| Crystal | Space group | Method | Result |
|---|---|---|---|
| intermetallic ZrIrCoAl | #216 | r2SCAN | average DOS within approximately ±0.2 eV of the Fermi level 0.264 states/eV per atom; average Fermi velocity 4.892 10⁵ m/s; spin polarization near the Fermi level 99.90 %; largest local spin magnetic moment μ$_{spin}$ 1.320 μB |
| Au2SrSnCl6 | R-3 | r²SCAN+D3(BJ) | hole effective mass m$_h$* harmonically averaged over directions 2.384 mₑ; highest Gamma-point phonon wavenumber of the calculated cell 242.4 cm⁻¹ |